First-principles data

the gas-phase silylation Ni(acac)2 + SiH4 → Ni(SiH3)(acac) + Hacac (Hacac: acetylacetone (enol), acac: acetylacetonate) was studied in PBE0-D3(BJ)//ωB97X-D3(BJ) (ωB97X-V for some structures) (remark: not checked against measurements; the saddle lies below the separated products; a ground state's spin is unsure), where its activation enthalpy at 298 K (from separated reactants, triplet path) equals 124.5 kJ/mol.
Within ωB97M-V//PBE0-D3(BJ), the gas-phase reaction PH2(NEtMe) → PH2(NHMe) + C2H4 (remark: not checked against measurements) is found to have an activation enthalpy at 298 K (one step) of 288.0 kJ/mol, a Gibbs energy of activation at 298 K and 1 bar (one step) of 289 kJ/mol, a Gibbs energy of activation at 500 K and 1 bar (one step) of 289 kJ/mol and a Gibbs energy of activation at 700 K and 1 bar (one step) of 290 kJ/mol.